Computed values

## cubic V3Ru (space group Fm-3m, #225)
DFT (r2SCAN) results
formation energy: -0.3 eV per atom

## rhombohedral LaPdAgZn (space group R3m, #160)
DFT (r2SCAN) results
plasma frequency: 4.61 eV
rms Fermi velocity: 5.69 ×10⁵ m/s
resistivity times mean free path: 14.6 ×10⁻¹⁶ Ω m²
lowest plasma frequency: 3.14 eV
highest plasma frequency: 5.19 eV
resistivity times mean free path along best axis: 12.0 ×10⁻¹⁶ Ω m²

## hexagonal CaYPd8B2 (space group P6/mmm, #191)
DFT (r2SCAN) results
remark: metallic, and in good metals electrons carry most of the heat
bulk over shear modulus: 2.65
longitudinal sound speed: 5.02 km/s
transverse sound speed: 2.51 km/s
mean sound speed: 2.82 km/s
Debye temperature: 334 K
minimum lattice thermal conductivity: 0.89 W/(m K)

## monoclinic RbAlTi3O8 (space group Cm, #8)
hybrid DFT (HSE06) results
theoretical band gap: 4.3 eV

## triclinic C12H21CuN2Si (space group P-1, #2)
r²SCAN+rVV10 results
volume: 9 Å³ per atom

## orthorhombic PrRhSi2 (space group Cmcm, #63)
DFT (r2SCAN) results
field gradient Vzz (Rh): 1.28 ×10²¹ V/m²
field gradient's asymmetry (Rh): 0.31

## orthorhombic Y6Co2Sb (space group Immm, #71), Sb-121 Mossbauer data
DFT (r2SCAN) results
mean isomer shift against InSb: 1.39 mm/s

## monoclinic KAlGe3O8 (space group Cm, #8)
hybrid DFT (HSE06) results
theoretical least direct gap: 5.11 eV
theoretical band gap with spin-orbit coupling: 5.11 eV

## TaNb2Ru5B2 (space group P4/mbm)
DFT (r2SCAN) results
field gradient Vzz (Ta): -10.3 ×10²¹ V/m²
field gradient's asymmetry (Ta): 0.00
quadrupole coupling size (Ta): 793 MHz
highest NQR line (Ta): 170 MHz
field gradient Vzz (Nb): -5.45 ×10²¹ V/m²
field gradient's asymmetry (Nb): 0.60

## Cs2Au2Hg (space group C2/c)
DFT (r2SCAN) results
electron density of states mass: 2.0 m_e
effective density of conduction states at 300 K: 7.3e+19 per cm³
distance to the next conduction band: 0.39 eV
hole mass: 0.49 m_e
hole density of states mass: 0.56 m_e
effective density of valence states at 300 K: 1.1e+19 per cm³

## rhombohedral Ti12Nb6Ir (space group R-3, #148)
DFT (r2SCAN) results
absorption of a small sphere in water (400 to 700 nm): 11 μm²/μm³
absorption of a small sphere in water (700 to 1350 nm): 3.1 μm²/μm³

## orthorhombic AgZrF5 (space group Immm, #71)
r²SCAN shifted to the HSE06 gap results
onset of direct absorption at 1 per μm: 5.40 eV
theoretical onset above band gap: 0.45 eV
onset of direct absorption at 10 per μm: 5.65 eV
direct absorption at 589 nm: 0.00 per μm
efficiency of an ideal solar cell 0.5 μm thick by direct absorption: 0.0 %

## monoclinic C12H9BrClN3O3 (space group Cc, #9)
r²SCAN+rVV10 results
mean Bader charge (C): 0.32 e
mean Bader charge (H): 0.09 e
mean Bader charge (O): -0.74 e
mean Bader charge (N): -0.75 e
mean Bader charge (Br): 0.09 e
mean Bader charge (Cl): -0.22 e

## monoclinic Ra3Y2Cu2PtO10 (space group C2/m, #12)
DFT (r2SCAN) results
hole mass (along b): 3.4 m_e
hole mass (at 17° from a): 3.9 m_e
hole mass (at 17° from the normal to the ab plane): 16 m_e

## In5Sn (space group C2/m)
DFT (r2SCAN) results
states at the Fermi level: 0.43 per eV per atom

## cubic RbK2As (space group Fm-3m, #225)
r²SCAN+rVV10 results
volume: 33 Å³ per atom